DFT results

Q: What does LDA (VWN) give for BaMnAs in P4/nmm, #129?
A: The magnetization M is 0.60 Bohr magnetons per atom.

Q: What does r2SCAN give for TaCo in Immm?
A: The K$_0$ is 247 GPa.

Task: estimate the HSE06 result for Ti$_2$CrZn in P4/mmm, #123.
Answer: mean density of states in a window of roughly ±0.2 eV centred on E$_F$ 0.566 states/eV per atom and mean magnitude of the group velocity on the Fermi surface 3.449 10⁵ m/s

Measurements on unstrained SnO (P4/nmm) find a smallest direct gap of 2.27 eV.
Task: estimate the HSE06 result for SnO in Pca2$_1$, #29 (uniaxial strain ∥ [100]: -1.5%).
Answer: theoretical E$_g$^dir 2.852 eV, hole effective mass m$_h$* harmonically averaged over directions 0.764 m_0 and optical transition energy (median) 5.023 eV

Task: estimate the HISS result for C$_4$H$_4$N$_8$ in P2$_1$/c, #14 (pressure: 6 GPa).
Answer: theoretical E$_{gap}$ 3.44 eV

Task: estimate the TASK result for B7N3P3As in Imm2 (at 8 GPa).
Answer: theoretical E$_g$^dir 0.457 eV

Task: estimate the r2SCAN result for SiGeO4 in I-4.
Answer: V/N 15.3 Å^3/atom

Q: What does PET-OMat-S (machine-learned potential) give for CoAgAl$_6$ in R$\bar{3}$, #148 (remark: without LO-TO splitting)?
A: The top zone-centre optical mode is 373 cm^-1.